Calculated properties

crystal, case, functional, remark, total magnetic moment per cell [μ_B], highest spin moment of any atom [μ_B]
aluminum arsenide (AlAs), "Pb_Al center, 1 out of 27", PBEsol, doubtful, 0.241, 0.024